First-principles data

CNH2 adsorbed on Ni(111) / RPBE//rev-vdW-DF2 (remark: the same calculation in rev-vdW-DF2 missed its lab check) / ΔE_f (vs. CH4(g), NH3(g), H2(g)): 1.65 eV
CHCHCHCC adsorbed on Mo/N-terminated β-Mo2N(001) / r2SCAN+rVV10//rev-vdW-DF2 (remark: the same calculation in rev-vdW-DF2 missed its lab check) / formation energy relative to CH4(g) and H2(g): 5.11 eV
SiClCH3/Mo(110) adsorption system / r2SCAN+rVV10//rev-vdW-DF2 (remark: the same calculation in rev-vdW-DF2 missed its lab check; some starts fell apart, so it may be short-lived) / E_form using CH4, SiH4, HCl and H2 gases as references: -1.98 eV
CCHCHCHC adsorbed on Al-terminated γ-TiAl(110) / rev-vdW-DF2 (remark: this method missed its lab check) / formation energy relative to CH4(g) and H2(g): 4.83 eV
interstitial H near the interface of amorphous Al2O3 on amorphous SiO2, 0.3 Å into the amorphous SiO2 from interface 2, bonded to 1 O at charge +1, bonded to 1 Al at charge -1, Fermi level at the VBM of amorphous Al2O3, against H2 molecules / r²SCAN (remark: one site in one model; its depth differs with its charge; not checked against measurements) / defect formation energy in charge state +1: -2.00 eV / defect formation energy in charge state -1: 3.89 eV
Ta(N(CH3)2)2(NH3) adsorbed on N-terminated ε-TaN(10-11) / RPBE//rev-vdW-DF2 (remark: the same calculation in rev-vdW-DF2 missed its lab check) / formation energy (reference phases: Ta(s), CH4(g), NH3(g), H2(g)): 3.06 eV
CH3C on the silicon-terminated PtSi(011) surface, Miller index referred to axes b < a < c / rev-vdW-DF2 (remark: this method missed its lab check; the surface itself rearranges) / formation energy relative to CH4(g) and H2(g): 2.44 eV
Co(CH3N(CH2)CH2CH2N(CH3)CH3) adsorbate on CoSi(100) with mixed Co/Si termination / RPBE//rev-vdW-DF2 (remark: the same calculation in rev-vdW-DF2 missed its lab check) / formation energy (reference phases: Co(s), CH4(g), NH3(g), H2(g)): 7.60 eV
V_Si near the SiO2/Si(110) interface, distance to interface 1: 6.7 Å, within Si, site coordination: 4 Si, Fermi level: Si VBM, reference phase: Si / r²SCAN (remark: one site in one model; a nearby site is lower; a lower state of another sort isn't counted; not checked against measurements) / defect formation energy in charge state +2: 4.30 eV / defect formation energy in charge state -2: 5.16 eV
O_i in a-In-Ga-Zn-O (In:Ga:Zn = 10:1:1), site forming a peroxide in charge state 0, one O bonded to Zn (2.00 Å) and In (2.14 Å), the other to two In (2.17 and 2.41 Å), Fermi level at the CBM, relative to ½O2 / HISS (remark: a learned potential made the glass; not checked against measurements, and a related check on crystals missed; one site in one model) / formation energy in charge state 0: 0.62 eV / formation energy in charge state -2: -1.43 eV
O_i defect in amorphous In-Zn oxide, cation ratio In:Zn = 5:1, mean over 4 sites with 4 In around the defect's anion, Fermi level at the conduction band minimum, against ½O2 / HSE06 (remark: a learned potential made the glass; not checked against measurements, and a related check on crystals missed) / formation energy in charge state -2: -0.01 eV
CCHCC adsorbed on Ru(10-11) / r2SCAN+rVV10//rev-vdW-DF2 (remark: the same calculation in rev-vdW-DF2 missed its lab check) / formation energy relative to CH4(g) and H2(g): 4.56 eV
O vacancy near the interfaces of HfO2 over SiO2 on Si(110), 2.5 Å into the amorphous SiO2 from interface 1, the upper (110) face of Si against SiO2, at a site bonded to 2 Si, Fermi level at the VBM of Si, against O2 molecules / r²SCAN (remark: one site in one model; not converged with the cell's size; not checked against measurements) / defect formation energy in charge state +2: 5.69 eV / defect formation energy in charge state +1: 6.69 eV
CHCHCHCHC(C)O/Ir(211) adsorption system / optB88-vdW//rev-vdW-DF2 (remark: the same calculation in rev-vdW-DF2 missed its lab check) / ΔE_f (vs. CH4(g), H2O(g), H2(g)): 5.50 eV
CHCHC on the Al-terminated (001) surface of θ-phase CuAl2 / RPBE//rev-vdW-DF2 (remark: the same calculation in rev-vdW-DF2 missed its lab check) / formation energy relative to CH4(g) and H2(g): 4.37 eV
SiCl2CH3/δ-Ni2Si(100) (Ni-terminated, axes b < a < c) / optB88-vdW//rev-vdW-DF2 (remark: the same calculation in rev-vdW-DF2 missed its lab check) / E_form using CH4, SiH4, HCl and H2 gases as references: -3.03 eV
vacant O site near the boundary between non-crystalline Al2O3 and non-crystalline In3GaZn2O8, z = 2.3 Å into a-In3GaZn2O8 (z = 0 at interface 1), bonding neighbors: 2 Ga, 1 Zn, E_F = 0 at the a-In3GaZn2O8 VBM, O2 molecules as chemical potential reference / r²SCAN (remark: one site in one model; not checked against measurements) / defect formation energy in charge state 0: 3.79 eV
Hf(NH2)Cl3 adsorbed on the Hf/N-terminated HfN(100) surface / RPBE//rev-vdW-DF2 (remark: the same calculation in rev-vdW-DF2 missed its lab check; the program warned about an electronic state) / formation energy (reference phases: Hf(s), HCl(g), NH3(g), H2(g)): -7.32 eV
nitrogen substituting for oxygen in amorphous indium zinc oxide with In:Zn = 2:1, site: O, original bonds: In 2.10/2.18/2.26/2.26 Å, Fermi level: CBM, reference states: ½N2 and ½O2 / HISS (remark: a learned potential made the glass; not checked against measurements, and a related check on crystals missed; a single hole may be bound too weakly; one site in one model) / formation energy in charge state 0: 5.03 eV
orthorhombic NiSi [Pnma], neutral Si vacancy (V_Si) / PBEsol on r2SCAN geometries (remark: not checked against measurements) / E_f (bulk Si reference): 2.08 eV
CH2C(O)CHCO/Co(0001) adsorption system / optB88-vdW//rev-vdW-DF2 (remark: the same calculation in rev-vdW-DF2 missed its lab check) / ΔE_f (vs. CH4(g), H2O(g), H2(g)): 4.66 eV
water interstitial (H2O or 2 OH) in a-InGaZnO4 (low density, 5.53 g cm⁻³), at a site beside a void where it rests at charge 0 as two hydroxyls, with O bonded to In at 2.11 Å, In at 2.16 Å, and O bonded to Ga at 1.89 Å, Zn at 2.02 Å, Fermi level at the conduction band minimum, against water vapour / HSE06 (relaxed in HSE06) (remark: a learned potential made the glass; not checked against measurements, and a related check on crystals missed; without dispersion; one site in one model) / formation energy in charge state 0: -1.34 eV
H adatom on Si-terminated tetragonal MoSi2(112) at an initial O coverage of 14.5 nm⁻², slab cell with a surface area of 1.24 nm² / RPBE//rev-vdW-DF2 (remark: the same calculation in rev-vdW-DF2 missed its lab check on clean surfaces; the surface itself rearranges; the layer has a lower arrangement that the search missed; may include a further rebuilding of the surface) / formation energy relative to H2(g): -0.46 eV / ΔΔE_ads vs. clean surface (positive = weaker binding): 0.01 eV
AlH(CH3) on Al/Ni-terminated NiAl(110) with 12.8 preadsorbed Al atoms/nm², slab cell with a surface area of 0.94 nm² / RPBE//rev-vdW-DF2 (remark: the same calculation in rev-vdW-DF2 missed its lab check on clean surfaces; an adsorbed state may be short-lived) / formation energy referenced to solid aluminum and CH4 gas: 0.54 eV / ΔΔE_ads vs. clean surface (positive = weaker binding): 0.65 eV